DFT results

compound  symmetry  case  theory  remark  result
Hf2TiRh2NiAl3  Amm2  neutral Al-on-Rh antisite, 27-atom cell, from the pure elements  r²SCAN+SOC  doubtful: it includes the strain energy of another functional's geometry  E_f 1.4 eV
BaIr2Sn2  Cmme  Ni substituting for Ir (4-fold site), 1 in 12  r²SCAN  -  unit-cell parameter a 6.564 angstrom; b 6.513 angstrom; unit-cell edge length c 10.87 angstrom; avg. dopant–NN distance (4 neighbors) 2.600 angstrom; per-atom volume change ΔV/V0 -0.112 %
tetragonal VHf4N4  I4/m  (100)-oriented surface, 3.4 Å thick  r²SCAN+SOC  -  net spin moment 0.3 μ_B/atom
Cr2CuAgSbS6  C2  -  PBEsol  -  net spin moment 0.5 μ_B/atom
NaCd4As3  R-3m  Hg substituting for Cd (3-fold site), 1 in 16  r²SCAN  -  N(E) within ~0.4 eV of EF 0.053 states/eV per atom
monoclinic CuAl2  P21/m  -  LDA  -  N(E) within ~0.2 eV of EF 0.303 states/eV per atom
orthorhombic CdZn2CuSc3Si2  Amm2  -  WC  -  calculated band-gap energy 0.0 eV
orthorhombic CoIr2Sc3  Cmmm  (010)-oriented surface, 6.7 Å thick  r²SCAN  doubtful  net spin moment 0.1 μ_B/atom
orthorhombic Zn2AgMg5  Fmmm  neutral Mg vacancy (14-fold site), 32 atoms/cell  TM  -  N(E) within ~0.4 eV of EF 0.332 states/eV per atom
orthorhombic Zn5Se2Te3  Imm2  neutral Zn vacancy (next to 3 Se and 1 Te), 30 atoms/cell  PBEsol  -  calculated widest gap in the density of states around EF 1.160 eV; calculated HOMO-LUMO energy gap ΔEHL 0.000 eV
tetragonal ZrMgN2  I41/amd  (101)-oriented surface, 12.0 Å thick  PET-OMAD-S (machine-learned potential)  -  specific surface energy 1.7 J m⁻²
monoclinic Sc5SbSe5  C2/m  -  r²SCAN  -  unit-cell parameter a 12.31 angstrom; b 5.541 angstrom; unit-cell edge length c 7.798 angstrom; ρ 4.871 g/cm³; avg. NN distance rNN 2.717 angstrom; β angle of the conventional unit cell 108.2 degrees
inverse Heusler CoFe2Ge  -  Zr-for-Co substitution, 1-in-8 replacement  r²SCAN+rVV10  -  energy of substitution 0.8 eV
tetragonal Ag2MgSiS4  I-42m  neutral Mg-on-Si antisite defect, 32 atoms/cell  HSE06  doubtful  net magnetic moment of the simulation cell (spin only) 2 Bohr magnetons
hexagonal Ru2ZrBa3O9  P63/mmc  neutral Ba vacancy (site 1 of 2), 30-atom supercell, referenced to the pure elements  LAK  doubtful: it includes the strain energy of another functional's geometry  E_f 6.5 eV
rhombohedral Al4Ga4PAs7  R3  In-for-Al substitution (site 2 of 2), 1-in-8 replacement  r²SCANh  -  calculated widest gap in the density of states around EF 0.704 eV; calculated HOMO-LUMO energy gap ΔEHL 0.704 eV
hexagonal InPdLa  P-62m  (10-10)-oriented surface, 13.1 Å thick  PBEsol  -  work function Φ 2.9 eV
tetragonal Pd2Ca3  P4/mbm  -  HSE12  -  N(E) within ~0.4 eV of EF 0.346 states/eV per atom
cubic RuMg2H6  Fm-3m  (111)-oriented surface, 11.4 Å thick  r²SCAN  -  calculated smallest valence-to-conduction band gap at the same k-point 3.502 eV
copper molybdate-III  -  Ru-for-Mo substitution, 1-in-4 replacement  r²SCAN  not the ground state; doubtful  unit-cell parameter a 4.653 angstrom; b 4.828 angstrom; unit-cell edge length c 5.842 angstrom; avg. dopant–NN distance (6 neighbors) 1.931 angstrom; per-atom volume change ΔV/V0 -2.493 %
Zr5FePt2  Pbam  (100) surface, 10.7 Å film  N12  -  N(E) within ~0.2 eV of EF 0.871 states/eV per atom
cubic SrBaSi  F-43m  neutral Sr vacancy, 24-atom supercell, referenced to the pure elements  HSE06  doubtful: it includes the strain energy of another functional's geometry  E_f 2.1 eV
tetragonal Al3CuRu2  P4/nmm  (100)-oriented surface, 6.3 Å thick  HSE12s  -  N(E) within ~0.2 eV of EF 0.356 states/eV per atom
rock-salt neptunium monophosphide  -  Ta-for-Np substitution, 1-in-16 replacement  r²SCAN  doubtful: it includes the strain energy of another functional's geometry  energy of substitution 1.6 eV